Simulation summary

Q: What does r²SCAN+rVV10 give for C2H9N4O4PS (space group P-1)?
A: The energy separation ΔE to the next valence band is 0.10 eV.

Task: estimate the r2SCAN result for CsBiTeO6 (space group P312).
Answer: energy separation ΔE to the next valence band 0.02 eV

Task: estimate the r²SCAN+rVV10 result for the barium lanthanum gallium selenide BaLaGaSe4 (space group P21/m).
Answer: energy separation ΔE to the next valence band 0.31 eV

Task: estimate the r²SCAN+rVV10 result for the erbium thulium silver telluride ErTmAg2Te4 (space group Cmm2).
Answer: energy separation ΔE to the next valence band 0.16 eV

Q: What does r²SCAN+rVV10 give for C20H24 (space group R-3)?
A: The energy separation ΔE to the next valence band is 0.00 eV.

Q: What does r²SCAN+rVV10 give for C9H10BrIO (space group P-1)?
A: The energy separation ΔE to the next valence band is 0.15 eV.

Q: What does r²SCAN+rVV10 give for Ba3NBr3 (space group C2/m)?
A: The energy separation ΔE to the next valence band is 0.00 eV.

Task: estimate the r2SCAN result for NaSr2LaTi4O12 (space group P-42m).
Answer: energy separation ΔE to the next valence band 0.25 eV

Task: estimate the r²SCAN+rVV10 result for the barium lanthanum indium selenide Ba2LaInSe5 (space group Cmc21).
Answer: energy separation ΔE to the next valence band 0.00 eV

Task: estimate the r2SCAN result for the terbium hafnium sulfide Tb2HfS5 (space group Pnma).
Answer: energy separation ΔE to the next valence band 0.13 eV

Q: What does r²SCAN+rVV10 give for C11H11N9O3 (space group P-1)?
A: The energy separation ΔE to the next valence band is 0.00 eV.

Task: estimate the r²SCAN+rVV10 result for the cesium potassium thallium telluride CsKTl2Te2 (space group P-3m1).
Answer: energy separation ΔE to the next valence band 0.00 eV